{"compound": "the gas-phase ligand exchange SiH(OCH3)3 + BH3 → SiH2(OCH3)2 + BH2OCH3", "method": "transition-state theory with Eckart tunneling on CCSD(T)//ωB97X-D3(BJ)", "remark": "not checked against measurements; overstated, as the saddle lies below the reactants", "log10 of the rate constant in cm³ molecule⁻¹ s⁻¹ (100 °C, high-pressure limit)": -15.8, "log10 of the rate constant in cm³ molecule⁻¹ s⁻¹ (200 °C, high-pressure limit)": -15.5, "log10 of the rate constant in cm³ molecule⁻¹ s⁻¹ (300 °C, high-pressure limit)": -15.3, "log10 of the rate constant in cm³ molecule⁻¹ s⁻¹ (400 °C, high-pressure limit)": -15.1}
{"compound": "reaction of Ga(CH3)2I with HI to form Ga(CH3)I2 and CH4 in the gas phase", "method": "transition-state theory with Eckart tunneling on CCSD(T)//ωB97X-D3(BJ)", "remark": "the same calculation in ωB97M-V missed its lab check on rates; its basis overbinds saddles with such heavy atoms, so the barrier is probably too low", "log10 of the rate constant in cm³ molecule⁻¹ s⁻¹ (100 °C, high-pressure limit)": -18.6, "log10 of the rate constant in cm³ molecule⁻¹ s⁻¹ (200 °C, high-pressure limit)": -17.5, "log10 of the rate constant in cm³ molecule⁻¹ s⁻¹ (300 °C, high-pressure limit)": -16.7, "log10 of the rate constant in cm³ molecule⁻¹ s⁻¹ (400 °C, high-pressure limit)": -16.1}